{"formula": "Al-site S at the [1-10] symmetric tilt Σ3 (111) grain boundary in CsCl-type NiAl", "case": "replacing Al at the most compressed boundary site, coverage of one solute atom per 0.57 nm²", "xc": "r2SCAN meta-GGA", "remark": "not checked against measurements", "segregation energy from a substitutional site in bulk NiAl (negative if bound) [eV]": -0.42}